* Ba4Nb4O11 (P4/mmm): r²SCAN daylight through a 10 nm film 81 %, width of hyperbolic range 0.28 eV, mean interband ε2 from 800 to 2500 nm 16